| Crystal | Symmetry | Case | Functional | Local moment on the molybdenum atoms nearest the surface [Bohr magnetons] |
|---|---|---|---|---|
| InMoO4 | Cmmm, No. 65 | (111)-oriented surface, outermost layer O, subsurface O and InMo | r²SCAN+U | 0.45 |